Computed values

SiGe (space group P-4m2) | r2SCAN+rVV10 | theoretical widest DOS gap near the Fermi level E_F 0.536 eV | theoretical occupied-unoccupied gap 0.536 eV [measured: Si0.5Ge0.5 (alloy, amorphous): optical gap 1.45 eV (film, hydrogenated a-Si,Ge:H, about 50 at.% Ge, glow discharge, Tauc plot)]
PbSnS3 (space group Pnma) | GGA-PBEsol | theoretical minimum vertical band gap 0.811 eV [measured: band gap 1.05 eV (orthorhombic)]
Zr4FeCu3 (space group P4/mmm), (110)-oriented surface, 11.3 Å thin film | EAM (force field) | γ_surf 2.1 J m-2
CuAl3 (space group R-3m), (11-20)-oriented surface, 5.6 Å thin film | GGA-PBEsol (remark: doubtful) | electronic density of states near the Fermi level (within about 0.2 eV) 0.356 states/eV per atom
Rh2ZnGe (space group Fm-3m), (110)-oriented surface, 8.4 Å thin film | r2SCAN meta-GGA | electronic density of states near the Fermi level (within about 0.2 eV) 0.487 states/eV per atom
Y5Ru2Au (space group Fmmm), Pd-for-Au substitution (Pd_Au), sublattice concentration 1/4 | r2SCAN meta-GGA | lattice parameter a 10.69 Å | b lattice parameter 10.72 Å | unit-cell parameter c 13.50 Å | average distance from the dopant site to its 10 nearest neighbors 3.234 Å | volumetric strain based on volume per atom -0.328 %
ordered Mg0.25Cd0.75Se0.25Te0.75 (space group P3m1), (11-20)-oriented surface, 4.5 Å thin film | GGA-PBEsol | γ_surf 0.2 J m-2
tetragonal SrHfO3 (space group I4/mcm), Au-for-Hf substitution (Au_Hf), sublattice concentration 1/8 | DFT-LDA | theoretical widest DOS gap near the Fermi level E_F 1.984 eV | theoretical occupied-unoccupied gap 0.000 eV [measured: undoped SrHfO3 (cubic perovskite, Pm-3m): band gap 6.1 eV]
MgCd2CuO4 (space group Cmmm) | PBEsol+U | maximum local spin moment 0.625 μB
SrIrZn2 (space group P63/mmc), (10-10)-oriented surface, 11.2 Å thin film | MGGAC | electronic density of states near the Fermi level (within about 0.2 eV) 0.391 states/eV per atom
H2FePO5 (space group C2/c), N-for-O substitution (N_O) (next to 2 H), 10% N substitution | r2SCAN meta-GGA (remark: not the ground state) | net spin magnetic moment per cell 9 μB | maximum local spin moment 3.828 μB
InBi2Te4 (space group R-3m) | HSE06+D3(BJ) | theoretical VBM–CBM gap 0.0 eV
Sr2IrNi (space group R3m), neutral Sr interstitial, 28-atom cell | HSE06 hybrid DFT | electronic density of states near the Fermi level (within about 0.4 eV) 0.551 states/eV per atom
pyrochlore In2Si2O7, Pt-for-In substitution (Pt_In), sublattice concentration 1/8 | GGA-PBEsol | theoretical widest DOS gap near the Fermi level E_F 0.560 eV | theoretical occupied-unoccupied gap 0.560 eV
NiAu (space group P4/nmm), (001)-oriented surface, 20.8 Å thin film | DFT-LDA | electronic density of states near the Fermi level (within about 0.2 eV) 1.096 states/eV per atom | spin polarization ratio near the Fermi energy -57.38 % | maximum local spin moment 0.472 μB | MCA energy (positive for easy-axis anisotropy) 0.142 meV per atom | magnetocrystalline anisotropy constant times film thickness, K·t (positive for an easy axis) 3.494 mJ/m² | orbital magnetic moment of the most magnetic element 0.045 μB
Nb3W4Mo (space group P4mm) | GGA-PBEsol | V/N 16 A^3/atom
FrRbSb3 (space group Fmmm), neutral vacant Rb site (Va_Rb), supercell size: 30 atoms | r2SCAN meta-GGA | avg. 1NN radial relaxation around the defect (+ outward, − inward) 0.036 Å | maximum host-atom displacement Δr_max 0.118 Å
brookite TiO2 (space group Pbca), (010)-oriented surface, 9.2 Å thin film | BLYP | electron affinity 5.0 eV [measured: TiO2 (rutile, P42/mnm): electron affinity 4 eV (single crystal, derived from Au barrier height, assuming effective mass 9 m0, Au Schottky barrier)]
Na4Zn2TiSnS2Se6 (space group Cm) | SCAN (remark: doubtful: it includes the strain energy of another functional's geometry) | formation energy per atom -1.0 eV per atom
Ru5Ni3 (space group P-6m2) | SevenNet-0 (machine-learned potential) | Hill shear modulus 35.57 GPa | Young's modulus E in the Hill approximation 102.1 GPa | C11 370.1 GPa | C12 316.9 GPa | C13 167.1 GPa | C33 344.4 GPa
Mn2ZnC (space group P63/mmc), neutral antisite Mn on the Zn sublattice (Mn_Zn), 32-atom supercell, elemental reference states | HSE06 hybrid DFT (remark: doubtful: it includes the strain energy of another functional's geometry) | ΔE_f 0.4 eV
AlB2P2As (space group I-4m2), (100) surface, 5.2 Å film | r2SCAN meta-GGA (remark: doubtful: the cell's symmetry or starting geometry may have kept it from a lower structure) | work function Φ 5.3 eV
Ba2Pd4Zn3Ga (space group P-4m2), neutral vacant Zn site (Va_Zn) (4-fold site), supercell size: 30 atoms | HSE06 hybrid DFT | electronic density of states near the Fermi level (within about 0.4 eV) 0.366 states/eV per atom
Hf4CN (space group I41md), (110)-oriented surface, 5.3 Å thin film | optB88-vdW | electronic density of states near the Fermi level (within about 0.2 eV) 0.885 states/eV per atom